Computed values

According to rev-vdW-DF2, GaIn7S4Se4 (P3m1, No. 156) (+1.5% [0001] uniaxial strain) has an effective mass of electrons of 0.12 m0.